sapphire (aluminum oxide), Zn replacing Al, charge 0, spin 1/2, about C1 symmetry, nucleus: Al with 6 O at 1.85 to 1.96 Å, 1.89 Å from the atom with the most spin
functional: DD-PBE0 on HSE06 geometries
remark: the isotropic part lacks core polarization
a_iso(²⁷Al): -12.8 MHz
²⁷Al dipolar hyperfine coupling b (A∥ = a_iso + 2b): 0.55 MHz

wurtzite aluminum nitride in P6₃mc, hexagonal, P replacing N, charge +1, spin 1/2, about C3v symmetry, nucleus: Al with 3 N at 1.85 Å and 1 P at 2.42 Å, 2.42 Å from the atom with the most spin
functional: HSE06
remark: the isotropic part lacks core polarization
a_iso(²⁷Al): -36.6 MHz
²⁷Al dipolar hyperfine coupling b (A∥ = a_iso + 2b): 9.34 MHz

diamond cubic Si in Fd-3m, Al on Si's site next to In on Si's site, charge -1, spin 1/2, about C3v symmetry, nucleus: Al with 3 Si at 2.39 to 2.40 Å and 1 In at 2.71 Å, part of the defect and with the most spin
functional: PBEsol on HSE06 geometries
remark: the isotropic part lacks core polarization
a_iso(²⁷Al): 41.8 MHz
²⁷Al dipolar hyperfine coupling b (A∥ = a_iso + 2b): 26.0 MHz

IGZO (InGaZnO₄) in P2/m, monoclinic, Al–N complex (Al_Ga–N_O), Ga and Zn ordered in rows, charge +2, spin 1/2, on the O site with 2 Ga and 2 Zn at a mean 1.99 Å, about Cs symmetry, nucleus: Al with 4 O at 1.76 to 2.04 Å and 1 N at 1.85 Å, part of the defect, 1.85 Å from the atom with the most spin
functional: r2SCAN on HSE06 geometries
remark: the isotropic part lacks core polarization
a_iso(²⁷Al): -15.0 MHz
²⁷Al dipolar hyperfine coupling b (A∥ = a_iso + 2b): 0.85 MHz